r2SCAN+rVV10 predicts that dichlorobis(cyclopentadienyl)hafnium adsorbed on a full inhibitor layer of (dimethylamino)trimethylsilane (bound by SiMe3(NMe2) → SiC5H14N* + ½ H2; 1.9 per nm²) on clean (0001) facet of Ru (slab cell with a surface area of 1.57 nm²) (remark: not checked against measurements) has a molecular adsorption energy (negative if bound) of -0.57 eV.